r²SCAN run on HfZr2C2 (space group C2/c), interstitial Zn finished: binding energy for single-Zn insertion = -1.66 eV, insertion voltage for a single Zn atom = -0.83 V, lattice volume expansion due to a single zinc interstitial = 14.1 Å3, change in total magnetization of the cell upon insertion of one Zn atom = 0.00 μ_B
r²SCAN run on TiTa2C2 (space group #15), Zn interstitial finished: binding energy for single-Zn insertion = -2.65 eV, insertion voltage for a single Zn atom = -1.32 V, lattice volume expansion due to a single zinc interstitial = 14.1 Å3, change in total magnetization of the cell upon insertion of one Zn atom = 0.00 μ_B
r²SCAN run on Ti5VC5 (space group #12), Zn interstitial finished: binding energy for single-Zn insertion = -3.28 eV, insertion voltage for a single Zn atom = -1.64 V, lattice volume expansion due to a single zinc interstitial = 11.3 Å3, change in total magnetization of the cell upon insertion of one Zn atom = 0.00 μ_B
r²SCAN run on Zr6ON (space group #155), Zn interstitial finished: binding energy for single-Zn insertion = -1.69 eV, insertion voltage for a single Zn atom = -0.85 V, lattice volume expansion due to a single zinc interstitial = 17.4 Å3, change in total magnetization of the cell upon insertion of one Zn atom = 0.00 μ_B
r2SCAN+rVV10 run on ordered Mg0.25Cd0.75Te (space group #38), Zn interstitial finished: binding energy for single-Zn insertion = -1.79 eV, insertion voltage for a single Zn atom = -0.89 V, lattice volume expansion due to a single zinc interstitial = 14.9 Å3, change in total magnetization of the cell upon insertion of one Zn atom = 0.00 μ_B
r²SCAN run on Mg2Cd3In6 (space group #2), Zn interstitial finished: binding energy for single-Zn insertion = -0.45 eV, insertion voltage for a single Zn atom = -0.22 V, lattice volume expansion due to a single zinc interstitial = 27.4 Å3, change in total magnetization of the cell upon insertion of one Zn atom = 0.00 μ_B
r²SCAN run on Hf4CO (space group P21/c), interstitial Zn finished: binding energy for single-Zn insertion = -2.27 eV, insertion voltage for a single Zn atom = -1.14 V, lattice volume expansion due to a single zinc interstitial = 12.8 Å3, change in total magnetization of the cell upon insertion of one Zn atom = 0.00 μ_B
r²SCAN run on Hf4AuC2N (space group #166), Zn interstitial finished: binding energy for single-Zn insertion = -0.55 eV, insertion voltage for a single Zn atom = -0.27 V, lattice volume expansion due to a single zinc interstitial = 13.2 Å3, change in total magnetization of the cell upon insertion of one Zn atom = 0.00 μ_B